Relaxed structures from a DFT study of interstitial Ca at the Lomer edge dislocation in Si (Fd-3m)

They can include metastable forms and reference structures, such as a clean host or a free molecule. Learned potentials proposed many of the starting structures, and made any amorphous part.

The defect in the dipole's cell (CaSi560, charge +1, net moment 0.9 μB), relaxed in r2SCAN:
561
Lattice="19.118 -19.3038 -1.9265 19.1181 19.3038 1.9234 0 0 15.3992" pbc="T T T"
Si 19.201 -17.25 -0.004
Si 21.217 -15.868 -0.003
Si 17.396 -15.838 -0.003
Si 15.895 -11.674 -0.002
Si 19.628 -11.739 -0.004
Si 23.468 -11.739 -0.004
Si 12.127 -11.545 -0.004
Si 25.449 -10.379 -0.006
Si 10.193 -10.284 -0.002
Si 14.052 -10.286 -0.002
Si 17.786 -10.316 -0.002
Si 21.553 -10.348 -0.004
Si 8.274 -6.468 -0.001
Si 12.117 -6.467 -0.001
Si 15.828 -6.305 -0.001
Si 19.532 -6.194 -0.002
Si 23.396 -6.17 -0.002
Si 27.347 -6.044 -0.004
Si 31.276 -6.044 -0.004
Si 10.195 -5.235 -0.001
Si 6.491 -5.019 -0.001
Si 13.9 -5.019 -0.001
Si 17.582 -4.813 -0.002
Si 21.397 -4.807 -0.003
Si 25.29 -4.745 -0.004
Si 33.335 -4.745 -0.004
Si 29.312 -4.586 -0.008
Si 9.006 -1.243 -0.002
Si 11.388 -1.243 -0.001
Si 5.413 -0.765 -0.001
Si 14.981 -0.764 -0.002
Si 1.543 -0.71 -0.001
Si 18.848 -0.711 -0.002
Si 22.713 -0.673 -0.004
Si 35.908 -0.669 -0.005
Si 26.648 -0.55 -0.006
Si 31.967 -0.547 -0.007
Si 27.606 2.529 1.845
Si 31.012 2.528 1.848
Si 18.852 -18.591 1.922
Si 17.582 -14.481 1.921
Si 21.395 -14.498 1.922
Si 19.535 -13.104 1.922
Si 23.397 -13.139 1.922
Si 15.831 -12.985 1.924
Si 10.194 -9.004 1.923
Si 14.051 -9.003 1.923
Si 17.783 -8.981 1.923
Si 21.549 -8.959 1.921
Si 25.444 -8.947 1.919
Si 29.313 -8.938 1.92
Si 8.261 -7.742 1.924
Si 12.127 -7.741 1.923
Si 15.896 -7.618 1.923
Si 19.629 -7.562 1.922
Si 23.469 -7.577 1.918
Si 27.372 -7.502 1.912
Si 10.196 -3.99 1.924
Si 6.586 -3.719 1.924
Si 13.808 -3.718 1.924
Si 17.392 -3.458 1.923
Si 21.214 -3.437 1.922
Si 25.156 -3.344 1.92
Si 33.467 -3.344 1.92
Si 29.309 -3.12 1.917
Si 8.508 -2.475 1.924
Si 11.885 -2.476 1.924
Si 4.988 -2.097 1.924
Si 15.406 -2.096 1.923
Si 19.202 -2.053 1.922
Si 23.057 -2.025 1.919
Si 35.571 -2.023 1.918
Si 27.059 -1.903 1.916
Si 31.562 -1.904 1.914
Si 7.941 1.894 1.924
Si 12.45 1.894 1.923
Si 3.94 2.02 1.924
Si 16.447 2.023 1.923
Si 20.298 2.057 1.921
Si 24.086 2.106 1.916
Si 34.526 2.104 1.913
Si 10.197 3.107 1.924
Si 6.046 3.34 1.923
Si 14.345 3.341 1.923
Si 18.288 3.437 1.923
Si 22.104 3.466 1.922
Si 25.669 3.743 1.915
Si 32.948 3.744 1.914
Si 29.309 4.024 1.913
Si 8.258 7.476 1.923
Si 12.131 7.476 1.923
Si 16.038 7.566 1.922
Si 19.875 7.567 1.922
Si 23.609 7.629 1.922
Si 27.377 7.759 1.92
Si 10.196 8.917 1.922
Si 14.059 8.925 1.921
Si 17.952 8.957 1.922
Si 21.719 8.989 1.923
Si 25.451 9.017 1.922
Si 23.681 12.998 1.923
Si 16.111 13.135 1.924
Si 19.977 13.11 1.923
Si 18.112 14.497 1.923
Si 21.928 14.49 1.923
Si 19.201 -17.25 3.848
Si 21.218 -15.867 3.847
Si 17.401 -15.833 3.848
Si 15.895 -11.673 3.848
Si 19.628 -11.739 3.848
Si 23.468 -11.739 3.847
Si 12.126 -11.544 3.849
Si 25.45 -10.379 3.846
Si 10.193 -10.283 3.849
Si 14.052 -10.285 3.848
Si 17.786 -10.315 3.848
Si 21.553 -10.348 3.847
Si 8.274 -6.468 3.849
Si 12.116 -6.468 3.848
Si 15.827 -6.306 3.848
Si 19.529 -6.196 3.847
Si 23.388 -6.18 3.844
Si 27.336 -6.069 3.841
Si 31.287 -6.068 3.841
Si 10.195 -5.235 3.849
Si 6.491 -5.019 3.849
Si 13.899 -5.019 3.848
Si 17.58 -4.813 3.847
Si 21.394 -4.808 3.845
Si 25.284 -4.759 3.832
Si 33.342 -4.759 3.832
Si 29.312 -4.637 3.804
Si 9.006 -1.243 3.848
Si 11.388 -1.242 3.849
Si 5.413 -0.765 3.849
Si 14.982 -0.764 3.848
Si 1.542 -0.71 3.848
Si 18.85 -0.711 3.847
Si 22.713 -0.674 3.842
Si 35.907 -0.67 3.841
Si 26.644 -0.541 3.831
Si 31.968 -0.54 3.83
Si 7.547 0.545 3.849
Si 12.846 0.546 3.848
Si 3.605 0.668 3.849
Si 16.787 0.674 3.848
Si 20.654 0.718 3.847
Si 34.111 0.782 3.847
Si 28.073 1.324 3.774
Si 30.544 1.326 3.778
Si 10.196 4.568 3.848
Si 6.17 4.737 3.848
Si 14.219 4.737 3.848
Si 18.109 4.806 3.848
Si 21.918 4.822 3.846
Si 25.604 5.035 3.846
Si 33.017 5.037 3.844
Si 29.31 5.262 3.843
Si 8.234 6.03 3.848
Si 12.157 6.031 3.848
Si 16.109 6.167 3.848
Si 19.968 6.202 3.847
Si 23.67 6.317 3.848
Si 27.384 6.486 3.846
Si 31.236 6.487 3.846
Si 17.957 10.345 3.847
Si 21.724 10.323 3.847
Si 25.456 10.3 3.847
Si 14.062 10.356 3.845
Si 16.038 11.727 3.844
Si 19.878 11.742 3.847
Si 23.611 11.686 3.847
Si 12.137 11.802 3.839
Si 22.12 15.845 3.848
Si 18.295 15.866 3.847
Si 20.31 17.251 3.847
Si 24.504 0.786 3.851
Si 18.851 -18.59 5.774
Si 17.582 -14.481 5.775
Si 21.395 -14.498 5.773
Si 19.535 -13.105 5.773
Si 23.397 -13.14 5.772
Si 15.832 -12.985 5.773
Si 10.194 -9.004 5.774
Si 14.051 -9.003 5.774
Si 17.784 -8.981 5.773
Si 21.55 -8.959 5.772
Si 25.445 -8.947 5.772
Si 29.313 -8.942 5.772
Si 8.261 -7.742 5.774
Si 12.127 -7.741 5.774
Si 15.896 -7.618 5.773
Si 19.63 -7.561 5.773
Si 23.471 -7.576 5.772
Si 27.375 -7.503 5.772
Si 10.196 -3.99 5.774
Si 6.587 -3.72 5.774
Si 13.806 -3.719 5.773
Si 17.386 -3.459 5.772
Si 21.196 -3.443 5.772
Si 25.074 -3.391 5.772
Si 33.544 -3.392 5.772
Si 29.311 -3.28 5.772
Si 8.508 -2.475 5.773
Si 11.884 -2.476 5.774
Si 4.991 -2.096 5.774
Si 15.403 -2.096 5.773
Si 19.194 -2.052 5.773
Si 23.026 -2.018 5.773
Si 26.942 -1.953 5.772
Si 31.674 -1.956 5.773
Si 35.601 -2.018 5.771
Ca 29.302 -0.324 5.772
Si 7.941 1.894 5.774
Si 12.45 1.894 5.773
Si 3.939 2.02 5.774
Si 16.447 2.023 5.773
Si 20.298 2.057 5.773
Si 24.08 2.113 5.774
Si 34.532 2.11 5.771
Si 27.615 2.511 5.771
Si 31.005 2.513 5.772
Si 10.197 3.107 5.773
Si 6.045 3.341 5.773
Si 14.345 3.341 5.774
Si 18.288 3.438 5.773
Si 22.099 3.472 5.774
Si 25.675 3.735 5.773
Si 32.943 3.738 5.772
Si 29.309 4.02 5.772
Si 8.257 7.475 5.773
Si 12.131 7.476 5.773
Si 16.037 7.566 5.773
Si 19.876 7.566 5.773
Si 23.609 7.63 5.772
Si 27.378 7.759 5.772
Si 10.195 8.916 5.772
Si 14.058 8.925 5.772
Si 17.952 8.957 5.773
Si 21.719 8.989 5.772
Si 25.452 9.017 5.772
Si 23.683 12.997 5.772
Si 16.12 13.125 5.77
Si 19.98 13.108 5.772
Si 18.116 14.495 5.771
Si 21.93 14.489 5.772
Si 19.201 -17.25 7.7
Si 21.218 -15.867 7.698
Si 17.396 -15.838 7.699
Si 15.895 -11.674 7.699
Si 19.629 -11.739 7.698
Si 23.468 -11.739 7.697
Si 12.127 -11.545 7.701
Si 25.449 -10.379 7.699
Si 10.193 -10.283 7.699
Si 14.052 -10.286 7.698
Si 17.786 -10.315 7.698
Si 21.553 -10.348 7.698
Si 8.274 -6.468 7.699
Si 12.116 -6.467 7.698
Si 15.827 -6.306 7.698
Si 19.53 -6.196 7.698
Si 23.388 -6.18 7.7
Si 27.336 -6.069 7.703
Si 31.286 -6.068 7.703
Si 10.195 -5.235 7.699
Si 6.491 -5.019 7.699
Si 13.899 -5.019 7.698
Si 17.58 -4.813 7.698
Si 21.394 -4.808 7.7
Si 25.283 -4.759 7.712
Si 33.342 -4.759 7.712
Si 29.312 -4.636 7.739
Si 9.006 -1.243 7.698
Si 11.388 -1.242 7.699
Si 5.413 -0.765 7.699
Si 14.981 -0.764 7.698
Si 1.542 -0.71 7.7
Si 18.85 -0.711 7.699
Si 22.713 -0.674 7.703
Si 35.906 -0.67 7.702
Si 26.642 -0.54 7.714
Si 31.968 -0.539 7.714
Si 7.547 0.545 7.699
Si 12.846 0.546 7.698
Si 3.605 0.668 7.699
Si 16.787 0.674 7.698
Si 20.654 0.718 7.699
Si 24.503 0.787 7.697
Si 34.111 0.783 7.694
Si 10.195 4.568 7.698
Si 6.17 4.737 7.699
Si 14.219 4.737 7.699
Si 18.109 4.806 7.698
Si 21.918 4.822 7.701
Si 25.603 5.037 7.699
Si 33.018 5.038 7.699
Si 29.31 5.261 7.701
Si 8.233 6.03 7.699
Si 12.157 6.031 7.699
Si 16.109 6.167 7.699
Si 19.968 6.202 7.699
Si 23.669 6.318 7.697
Si 27.384 6.486 7.698
Si 31.235 6.487 7.698
Si 17.957 10.345 7.699
Si 21.723 10.323 7.697
Si 25.456 10.3 7.698
Si 14.062 10.357 7.698
Si 16.037 11.728 7.698
Si 19.878 11.742 7.698
Si 23.611 11.686 7.697
Si 12.134 11.801 7.698
Si 22.125 15.843 7.698
Si 18.312 15.86 7.698
Si 20.318 17.252 7.698
Si 28.073 1.323 7.768
Si 30.544 1.327 7.766
Si 18.851 -18.594 9.623
Si 17.582 -14.483 9.625
Si 21.395 -14.498 9.623
Si 19.535 -13.106 9.623
Si 23.397 -13.139 9.623
Si 15.835 -12.983 9.626
Si 10.194 -9.003 9.624
Si 14.051 -9.002 9.623
Si 17.784 -8.98 9.623
Si 21.549 -8.959 9.624
Si 25.444 -8.947 9.625
Si 29.312 -8.938 9.624
Si 8.261 -7.741 9.624
Si 12.127 -7.741 9.623
Si 15.896 -7.617 9.623
Si 19.63 -7.561 9.623
Si 23.469 -7.577 9.626
Si 27.372 -7.502 9.631
Si 10.196 -3.99 9.623
Si 6.585 -3.719 9.623
Si 13.808 -3.718 9.623
Si 17.391 -3.458 9.622
Si 21.213 -3.437 9.623
Si 25.156 -3.343 9.623
Si 33.467 -3.344 9.624
Si 29.307 -3.12 9.626
Si 8.508 -2.475 9.623
Si 11.885 -2.476 9.624
Si 4.988 -2.097 9.624
Si 15.406 -2.096 9.623
Si 19.202 -2.053 9.624
Si 23.057 -2.025 9.626
Si 35.571 -2.023 9.625
Si 27.058 -1.902 9.629
Si 31.561 -1.905 9.629
Si 7.941 1.894 9.624
Si 12.45 1.894 9.623
Si 3.94 2.02 9.624
Si 16.447 2.023 9.623
Si 20.298 2.057 9.624
Si 24.085 2.106 9.631
Si 34.527 2.104 9.629
Si 10.197 3.107 9.623
Si 6.046 3.341 9.624
Si 14.345 3.341 9.624
Si 18.288 3.438 9.624
Si 22.103 3.467 9.625
Si 25.669 3.742 9.629
Si 32.949 3.744 9.629
Si 29.31 4.024 9.631
Si 8.257 7.475 9.624
Si 12.131 7.476 9.624
Si 16.037 7.566 9.624
Si 19.875 7.567 9.624
Si 23.609 7.629 9.623
Si 27.378 7.759 9.625
Si 10.195 8.916 9.625
Si 14.058 8.925 9.625
Si 17.952 8.957 9.624
Si 21.719 8.989 9.622
Si 25.451 9.017 9.622
Si 23.682 12.997 9.622
Si 16.12 13.125 9.626
Si 19.98 13.108 9.623
Si 18.115 14.495 9.625
Si 21.929 14.49 9.623
Si 27.606 2.528 9.697
Si 31.013 2.529 9.696
Si 19.201 -17.25 11.547
Si 21.217 -15.869 11.547
Si 17.394 -15.841 11.547
Si 15.899 -11.669 11.548
Si 19.629 -11.739 11.548
Si 23.468 -11.739 11.548
Si 12.128 -11.541 11.548
Si 25.449 -10.379 11.55
Si 10.193 -10.282 11.548
Si 14.054 -10.283 11.548
Si 17.789 -10.313 11.548
Si 21.553 -10.348 11.548
Si 8.274 -6.468 11.549
Si 12.116 -6.467 11.548
Si 15.828 -6.306 11.548
Si 19.532 -6.194 11.547
Si 23.395 -6.17 11.547
Si 27.347 -6.045 11.547
Si 31.275 -6.044 11.548
Si 10.195 -5.235 11.548
Si 6.491 -5.019 11.548
Si 13.9 -5.019 11.548
Si 17.581 -4.813 11.547
Si 21.397 -4.807 11.548
Si 25.29 -4.745 11.548
Si 33.334 -4.745 11.549
Si 9.006 -1.243 11.548
Si 11.388 -1.243 11.549
Si 5.413 -0.765 11.549
Si 14.981 -0.764 11.548
Si 1.543 -0.71 11.549
Si 18.848 -0.711 11.548
Si 22.713 -0.673 11.549
Si 35.907 -0.669 11.548
Si 7.548 0.544 11.549
Si 12.846 0.546 11.548
Si 3.605 0.667 11.549
Si 16.786 0.673 11.548
Si 20.654 0.714 11.548
Si 34.101 0.765 11.549
Si 10.195 4.568 11.549
Si 6.171 4.737 11.549
Si 14.219 4.738 11.549
Si 18.108 4.806 11.549
Si 8.234 6.03 11.549
Si 12.157 6.031 11.549
Si 16.109 6.167 11.549
Si 19.967 6.201 11.549
Si 23.666 6.32 11.55
Si 31.237 6.486 11.55
Si 17.957 10.346 11.55
Si 21.723 10.324 11.547
Si 25.455 10.301 11.547
Si 19.877 11.743 11.548
Si 23.611 11.686 11.547
Si 22.12 15.845 11.548
Si 18.295 15.866 11.549
Si 20.31 17.251 11.548
Si 29.312 -4.586 11.552
Si 26.647 -0.549 11.551
Si 31.967 -0.548 11.55
Si 24.515 0.768 11.55
Si 28.119 1.229 11.567
Si 30.499 1.233 11.567
Si 21.918 4.821 11.55
Si 25.597 5.039 11.556
Si 33.023 5.04 11.556
Si 29.31 5.264 11.559
Si 27.382 6.485 11.55
Si 14.062 10.357 11.551
Si 16.037 11.727 11.552
Si 12.136 11.802 11.558
Si 18.852 -18.594 13.472
Si 17.581 -14.483 13.471
Si 21.395 -14.499 13.472
Si 19.534 -13.107 13.472
Si 23.396 -13.141 13.472
Si 15.835 -12.983 13.47
Si 10.194 -9.003 13.473
Si 14.052 -9.001 13.473
Si 17.785 -8.979 13.474
Si 21.552 -8.955 13.472
Si 25.448 -8.94 13.472
Si 29.313 -8.933 13.472
Si 8.261 -7.741 13.474
Si 12.127 -7.741 13.473
Si 15.897 -7.617 13.473
Si 19.631 -7.56 13.473
Si 23.473 -7.571 13.472
Si 27.377 -7.491 13.472
Si 10.196 -3.99 13.473
Si 6.585 -3.719 13.473
Si 13.808 -3.719 13.473
Si 17.391 -3.458 13.472
Si 21.214 -3.437 13.472
Si 25.157 -3.346 13.471
Si 33.465 -3.345 13.472
Si 29.308 -3.115 13.472
Si 8.507 -2.475 13.473
Si 11.885 -2.476 13.474
Si 4.988 -2.097 13.474
Si 15.406 -2.096 13.472
Si 19.202 -2.053 13.473
Si 23.057 -2.025 13.472
Si 35.57 -2.024 13.471
Si 27.054 -1.903 13.472
Si 31.566 -1.904 13.472
Si 7.941 1.894 13.473
Si 12.45 1.894 13.473
Si 3.94 2.02 13.474
Si 16.447 2.023 13.473
Si 20.299 2.056 13.472
Si 24.089 2.103 13.473
Si 34.525 2.102 13.471
Si 27.615 2.489 13.471
Si 31.003 2.49 13.472
Si 10.197 3.107 13.473
Si 6.046 3.34 13.473
Si 14.345 3.341 13.473
Si 18.289 3.436 13.473
Si 22.106 3.463 13.473
Si 25.687 3.724 13.472
Si 32.93 3.726 13.472
Si 29.309 3.997 13.471
Si 8.258 7.476 13.474
Si 12.131 7.477 13.474
Si 16.037 7.566 13.475
Si 19.875 7.567 13.473
Si 23.605 7.635 13.472
Si 27.375 7.763 13.472
Si 10.195 8.917 13.475
Si 14.059 8.925 13.476
Si 17.951 8.957 13.475
Si 21.716 8.992 13.472
Si 25.449 9.02 13.472
Si 23.681 12.998 13.472
Si 16.111 13.135 13.473
Si 19.977 13.11 13.473
Si 18.112 14.496 13.473
Si 21.928 14.49 13.473
Si 7.548 0.544 15.398
Si 12.846 0.546 15.398
Si 3.606 0.667 15.399
Si 16.786 0.673 15.397
Si 20.654 0.714 15.396
Si 24.515 0.767 15.395
Si 34.101 0.765 15.393
Si 28.118 1.229 15.375
Si 30.498 1.233 15.376
Si 10.196 4.567 15.398
Si 6.17 4.737 15.398
Si 14.219 4.737 15.398
Si 18.109 4.805 15.397
Si 21.918 4.821 15.396
Si 25.596 5.039 15.387
Si 33.023 5.04 15.387
Si 29.31 5.263 15.384
Si 8.234 6.029 15.398
Si 12.157 6.031 15.398
Si 16.11 6.165 15.398
Si 19.968 6.2 15.398
Si 23.666 6.32 15.394
Si 27.382 6.485 15.394
Si 31.237 6.486 15.393
Si 17.954 10.349 15.398
Si 21.722 10.325 15.398
Si 25.454 10.302 15.398
Si 14.058 10.363 15.398
Si 16.034 11.733 15.398
Si 19.876 11.744 15.398
Si 23.61 11.687 15.397
Si 12.132 11.813 15.398
Si 22.12 15.845 15.397
Si 18.294 15.867 15.398
Si 20.31 17.25 15.397
